Computed values

With DFT-r2SCAN, we obtain for ordered Mg<sub>0.75</sub>Cd<sub>0.25</sub>S [P-43m] an energy above the convex hull of 24 meV per atom, a cohesive energy of the solid of 3.69 eV/atom and a mass per unit volume of 2.79 g/cm^3.
Calculations on Y<sub>6</sub>MnSi<sub>2</sub>S<sub>14</sub> [P3] (calculated at 600 K) with DFT-r2SCAN yield a κ<sub>L</sub> along a of 1.1 W/m·K, a lattice thermal conductivity along the b axis of 1.1 W/m·K and a lattice thermal conductivity κ<sub>l</sub> in the c direction of 1.1 W/m·K.
With r2SCAN + spin-orbit coupling, we obtain for holes in Rb<sub>2</sub>MgH<sub>4</sub> [Pnma] a thermoelectric power (TEP) at 300 K with doping of 1e+18 per cubic centimetre of 664 uV/K, a thermoelectric power (TEP) at 300 K with doping of 1e+19 per cubic centimetre of 466 uV/K, a thermoelectric power (TEP) at 300 K with doping of 1e+20 per cubic centimetre of 270 uV/K and a thermoelectric power (TEP) at 300 K with doping of 1e+21 per cubic centimetre of 93 uV/K.
Calculations on mobile electrons in LaP<sub>3</sub>O<sub>9</sub> [C222<sub>1</sub>] with r2SCAN + spin-orbit coupling (remark: The electrons are so heavy that they may hop rather than move in bands, which the calculation assumes) yield a max. power factor/τ (T = 300 K) of 1.8 ×10¹⁰ W/(m K² s), a max. power factor/τ (T = 600 K) of 1.2 ×10¹⁰ W/(m K² s) and a max. power factor/τ (T = 900 K) of 0.89 ×10¹⁰ W/(m K² s).
Calculations on LaY<sub>7</sub>O<sub>12</sub> [C2/c] with DFT-HSE06 yield an ion-clamped dielectric constant of 3.54, a refraction index of 1.88, a birefringence of 0.003, an electronic zero-frequency reflectivity R(0) of 0.094 and an electronic polarizability α<sub>e</sub> of 33.6 Å³ per formula unit.
With r2SCAN+rVV10, we obtain for CaLaAgTe<sub>3</sub> [P2<sub>1</sub>/m] (calculated at 300 K) a 50% thermal conductivity accumulation frequency of 32 1/cm and a 90% thermal conductivity accumulation frequency of 102 1/cm.
With r2SCAN + spin-orbit coupling, we obtain for electrons in RhSnSbO6 [P42nm] a thermoelectric power (TEP) at 900 K with doping of 1e+18 per cubic centimetre of -638 uV/K, a thermoelectric power (TEP) at 900 K with doping of 1e+19 per cubic centimetre of -444 uV/K, a thermoelectric power (TEP) at 900 K with doping of 1e+20 per cubic centimetre of -258 uV/K and a thermoelectric power (TEP) at 900 K with doping of 1e+21 per cubic centimetre of -111 uV/K.
With DFT-r2SCAN, we obtain for Zr<sub>3</sub>AlN [Cmcm] a first moment of the normalized zirconium partial phonon density of states of 177 1/cm, a first moment of the normalized aluminum partial phonon density of states of 270 1/cm and a first moment of the normalized nitrogen partial phonon density of states of 463 1/cm.
Calculations on skutterudite IrP<sub>3</sub> with DFT-r2SCAN yield a phonon contribution to the Helmholtz free energy (T = 50 K) of 59 meV per atom, a phonon contribution to the Helmholtz free energy (T = 100 K) of 58 meV per atom, a phonon contribution to the Helmholtz free energy (T = 200 K) of 50 meV per atom, a phonon contribution to the Helmholtz free energy (T = 298 K) of 34 meV per atom, a phonon contribution to the Helmholtz free energy (T = 600 K) of -53 meV per atom and a phonon contribution to the Helmholtz free energy (T = 1000 K) of -225 meV per atom.
With r2SCAN + spin-orbit coupling, we obtain for holes in Ag<sub>2</sub>BiScSe<sub>4</sub> [P2/m] (remark: The undoped crystal's own electrons and holes change the coefficient by 10 μV/K or more up to 10¹⁸ per cm³ at 600 K and up to 10¹⁹ at 900 K, and the second set's often at heavier doping and lower temperature too. Those values hang on the gap, and on giving electrons and holes the same relaxation time. r2SCAN usually makes a gap too narrow. HSE06 gives these bands a gap of 0.70 eV) a thermoelectric power (TEP) at 300 K with doping of 1e+18 per cubic centimetre of 331 uV/K, a thermoelectric power (TEP) at 300 K with doping of 1e+19 per cubic centimetre of 156 uV/K, a thermoelectric power (TEP) at 300 K with doping of 1e+20 per cubic centimetre of 70 uV/K and a thermoelectric power (TEP) at 300 K with doping of 1e+21 per cubic centimetre of 43 uV/K.
Calculations on electrons in Cu2HgSiTe2Se2 [C2] with HSE06 + spin-orbit coupling yield a thermoelectric power (TEP) at 600 K with doping of 1e+18 per cubic centimetre of -366 uV/K, a thermoelectric power (TEP) at 600 K with doping of 1e+19 per cubic centimetre of -207 uV/K and a thermoelectric power (TEP) at 600 K with doping of 1e+20 per cubic centimetre of -105 uV/K.
With DFT-r2SCAN, we obtain for the Ti 2p core level of TiNiIrZn [I-4m2] (reference: titanium, in space group 194) a binding energy with respect to E<sub>F</sub> of 454.31 eV, a core-level shift of 0.51 eV, an initial-state BE shift of 0.36 eV and a screening contribution to ΔE<sub>B</sub> of 0.15 eV.